Mo3CrN4 (#10)
functional: DFT-PBEsol
remark: doubtful
d_min(Mo–first shell): 2.104 Å
distance from Mo to its farthest first-shell neighbor: 2.187 Å

ZrSnSe4 (#82)
functional: DFT-PBEsol
average electron effective mass: 0.67 m_e